Cs₂AgCuBr₃Cl₃ (Fmm2) by rSCAN (remark: doubtful: it includes the strain energy of another functional's geometry) -> energy of mixing from Cs2AgCuBr6 and Cs2AgCuCl6 in the I4/mmm structure 2.228 meV/atom